Computed values

| crystal | case | functional | longest intra-adsorbate C-N bond length [angstrom] | Al–H bond length in the adsorbate [angstrom] |
|---|---|---|---|---|
| AlH(iPr-amd) adsorbed on Al/Co-terminated CoAl(110) | iPr-amd: N,N'-diisopropylacetamidinate | rev-vdW-DF2 | 1.46 | 1.95 |